Simulation summary

Task: estimate the r2SCAN result for Pd3Bi2Sb2 (C2/m).
Answer: closest Pd–Sb contact distance 2.66 Å and closest Pd–Bi contact distance 2.86 Å

Task: estimate the r2SCAN result for V5Mo4Ni (P4/mmm).
Answer: closest V–Ni contact distance 2.57 Å and closest V–Mo contact distance 2.61 Å

Task: estimate the r2SCAN result for ScMgIn (P63/mmc).
Answer: closest Sc–In contact distance 2.89 Å and closest Mg–Mg contact distance 3.06 Å

Task: estimate the r2SCAN+rVV10 result for MnAl2Te4 (Pnma).
Answer: closest Al–Te contact distance 2.60 Å and closest Mn–Te contact distance 2.83 Å

Task: estimate the r2SCAN result for TiNb6Mo2 (C2/m).
Answer: closest Nb–Mo contact distance 2.75 Å, closest Nb–Nb contact distance 2.76 Å and closest Ti–Mo contact distance 2.79 Å

Task: estimate the r2SCAN result for TlNi2S3 (R-3m).
Answer: closest Ni–S contact distance 2.20 Å and closest Tl–Ni contact distance 3.02 Å

Q: What does r2SCAN give for Sc2PtAu (P4/mmm)?
A: The closest Sc–Pt contact distance is 2.85 Å and the closest Sc–Au contact distance is 2.93 Å.

Q: What does r2SCAN give for ZrAuAl (P-62m)?
A: The closest Au–Al contact distance is 2.61 Å and the closest Zr–Au contact distance is 2.85 Å.

Task: estimate the r2SCAN result for Ag12Ga6Sn (R-3).
Answer: closest Ag–Ga contact distance 2.80 Å and closest Ag–Sn contact distance 2.93 Å

Task: estimate the r2SCAN result for CaCu2P2 (P4/nmm).
Answer: closest Cu–P contact distance 2.30 Å and closest Ca–P contact distance 3.03 Å

Q: What does r2SCAN give for Na8Ti5O14 (P-1)?
A: The closest Ti–O contact distance is 1.73 Å and the closest Na–O contact distance is 2.25 Å.

Q: What does r2SCAN give for Hf4Ni7Ge6 (Im-3m)?
A: The closest Ni–Ge contact distance is 2.44 Å and the closest Hf–Ni contact distance is 2.78 Å.

Q: What does r2SCAN give for Mg3Cu2AgIn3 (P-62m)?
A: The closest Mg–Cu contact distance is 2.75 Å, the closest Mg–Ag contact distance is 2.78 Å and the closest Cu–In contact distance is 2.92 Å.

Q: What does r2SCAN give for La2Ni4InGe3 (P-4m2)?
A: The closest Ni–Ge contact distance is 2.38 Å, the closest Ni–In contact distance is 2.54 Å and the closest La–Ni contact distance is 3.17 Å.

Q: What does r2SCAN+rVV10 give for BaEr2Se4 (Pnma)?
A: The closest Er–Se contact distance is 2.79 Å and the closest Ba–Se contact distance is 3.29 Å.

Task: estimate the r2SCAN result for Mo6Ga31 (P-1).
Answer: closest Mo–Ga contact distance 2.51 Å and closest Ga–Ga contact distance 2.64 Å